Computed values

Q: What does DD-PBE0 on HSE06 geometries give for a Zr-site vacancy (VZr) in monoclinic ZrO2 (charge -3, spin 1/2, about C1 symmetry, nucleus: Zr with 7 O at 2.07 to 2.25 Å, 3.2 Å from the atom with the most spin) (remark: this charge is never the stable one)?
A: The quadrupole coupling eQVzz/h of ⁹¹Zr is -20.0 MHz and the net spin on the atom (in its Voronoi cell) is -0.003 electrons.